Task: estimate the r²SCAN on HSE06 geometries result for the hafnium–vacancy complex (HfAl–VAl) in α-aluminum(III) oxide (charge -1, spin 1/2, about C1 symmetry, nucleus: Al with 6 O at 1.88 to 1.94 Å, part of the defect, 3.66 Å from the atom with the most spin) (remark: the isotropic part lacks core polarization).
Answer: ²⁷Al isotropic hyperfine coupling constant -0.61 MHz and b(²⁷Al) = (A∥ − A_iso)/2 0.34 MHz

Q: What does PBEsol on HSE06 geometries give for a tantalum substitutional on aluminum (TaAl) in wurtzite aluminium nitride (charge +1, spin 1/2, about Cs symmetry, nucleus: Al with 4 N at 1.88 to 1.91 Å, 3.26 Å from the atom with the most spin) (remark: the isotropic part lacks core polarization)?
A: The ²⁷Al isotropic hyperfine coupling constant is 29.8 MHz and the b(²⁷Al) = (A∥ − A_iso)/2 is 2.43 MHz.